Q: What does r2SCAN+rVV10 give for InMe3 adsorbed on Si(100)-(2×1), with one Cl on each dimer atom (coverage 0.85 per nm², intact) (remark: at best metastable, as a reacted form is lower in r2SCAN+rVV10)?
A: The closest nonbonded contact between adsorbate In and surface Cl is 3.14 Å.